Ba2ScO4 [I4/mmm] was studied in DFT (r2SCAN), where its net spin moment equals 0.14 μB/atom.
Within r2SCAN+rVV10, C4H16B2N2 [P-1] is found to have an elastic constant C24 of 0.2 GPa, an elastic constant C25 of -1.0 GPa, an elastic constant C26 of 0.2 GPa, an elastic constant C34 of -2.9 GPa, an elastic constant C35 of -0.4 GPa and an elastic constant C36 of 1.6 GPa.
Within hybrid DFT (HSE06), Ru₃NiY₂ [R-3m] is found to have a calculated energy gap of 0.00 eV.
Within r2SCAN+rVV10, BiSnAs₂ [R-3m] is found to have a calculated energy gap of 0.00 eV.
MnMg₄Te₅ [I-4] was studied in r2SCAN+rVV10, where its splitting between the top valence band and the next same-spin band equals 0.00 eV.
UCs₂Br₄F₂ [C2/m] was studied in r2SCAN+U, where its unsigned quadrupole coupling constant (QCC) of Br equals 72.9 MHz, its position of the highest-frequency peak in the bromine NQR spectrum equals 39.3 MHz, its principal EFG component Vzz at the F site equals 2.36 ×10²¹ V/m² and its F-site field-gradient asymmetry parameter equals 0.32.
Within r2SCAN+rVV10, C₈H₁₁BF₄N₆O₂ [P-1] is found to have a m* of holes at 2° from the a-axis of 2.2 m_0 and an effective mass of holes at 3° to the c-axis of 22 m_0.
Ga₆Zn₆Y [Immm] was studied in DFT (r2SCAN), where its free-carrier plasma energy without interband screening equals 5.73 eV, its minimum unscreened ħω_p over polarizations equals 5.40 eV, its ħω of the lowest plasmon equals 13.43 eV, its Q_LSP (−ε′/ε″) at 633 nm equals 0.73, its solar absorptance of an opaque sample equals 21 % and its visible light transmission (VLT) through a 10 nm film equals 10 %.